Simulation summary

[hybrid DFT (HSE06)] monoclinic HfO2, Ru atom occupying a Hf lattice site, charge +1, spin 3/2, about C1 symmetry, nucleus: Ru with 6 O at 1.87 to 2.06 Å, part of the defect and with the most spin (remark: transition-metal guests' couplings missed their lab check; the orbital term is left out, and may be large): A_iso(¹⁰¹Ru) = 68.7 MHz, dipolar hyperfine coupling T of ruthenium-101 (A∥ = a_iso + 2T) = -2.23 MHz